{"compound": "AlN", "system": "C_N-C_N pair, charge +3, spin 1/2, about Cs symmetry, nucleus: N with 5 Al at 1.87 to 2.19 Å, 4.34 Å from the atom with the most spin", "method": "HSE06 hybrid DFT", "smallest-magnitude principal value of the ¹⁴N hyperfine tensor [MHz]": 2.54, "¹⁴N A-tensor eigenvalue of intermediate magnitude [MHz]": 2.60, "¹⁴N HFC tensor principal value of greatest magnitude [MHz]": 5.09, "core spin-polarisation contribution to the ¹⁴N Fermi contact term [MHz]": -0.72}
{"compound": "GaN", "system": "P_N-Mg_Ga pair, charge 0, spin 1/2, about C3v symmetry, nucleus: N with 3 Ga at 1.91 to 1.93 Å and 1 Mg at 1.99 Å, 3.28 Å from the atom with the most spin, mean of 3 alike", "method": "HSE06 hybrid DFT", "smallest-magnitude principal value of the ¹⁴N hyperfine tensor [MHz]": 2.74, "¹⁴N A-tensor eigenvalue of intermediate magnitude [MHz]": 2.76, "¹⁴N HFC tensor principal value of greatest magnitude [MHz]": 12.6, "core spin-polarisation contribution to the ¹⁴N Fermi contact term [MHz]": -3.24}